Calculated properties

Formula & Symmetry & Theory & Bulk modulus [GPa] \\
\hline
Al$_3$Ga$_4$Ge$_{13}$In$_3$Sr$_4$ & P$\bar{4}$3n & r²SCAN & 60 \\